{"formula": "Sr2Zr3O8", "sg": "C2/m, no. 12", "xc": "HISS", "electron band mass [m_0]": 1.17}
{"formula": "CdZn3Se2Te2", "sg": "Cm, no. 8", "xc": "HSE06", "calculated minimum direct band gap [eV]": 1.500}
{"formula": "Ti2Co2Cu", "sg": "P4/mbm, no. 127", "case": "(1 0 0)-oriented surface, film thickness 6.7 Å", "xc": "r2SCAN", "work function φ [eV]": 3.71}
{"formula": "Ti2VS3", "sg": "P6322", "xc": "r2SCAN", "mass density [g/cm3]": 4.688, "mean NN distance [angstrom]": 2.442, "a [angstrom]": 5.625, "lattice parameter c [angstrom]": 6.278, "mean Ti–neighbor distance (6 nearest neighbors) [angstrom]": 2.449, "mean V–neighbor distance (6 nearest neighbors) [angstrom]": 2.439}
{"formula": "Ga2AlNP2", "sg": "P3m1, no. 156", "case": "silicon on the aluminum site (next to 4 P), 1 out of 6", "xc": "r2SCAN", "a [angstrom]": 3.645, "lattice parameter c [angstrom]": 17.95, "average nearest-neighbor distance at the 4-coordinate dopant site [angstrom]": 2.233, "change in average atomic volume [%]": 0.070}
{"formula": "InAt3", "sg": "C2/m, no. 12", "xc": "rVV10", "ΔHf [eV per atom]": -0.51}
{"formula": "Hf2Zr2S7Se", "sg": "Cm", "case": "sheet, 2 layers", "xc": "v2-sregTM", "conduction band minimum below the vacuum level [eV]": 5.26}
{"formula": "Ti6PdSn", "sg": "Pm-3, no. 200", "case": "neutral titanium vacancy, relative to the pure elements, supercell of 32 atoms", "xc": "r2SCAN-L", "remark": "doubtful: it includes the strain energy of another functional's geometry", "ΔEf [eV]": 2.14}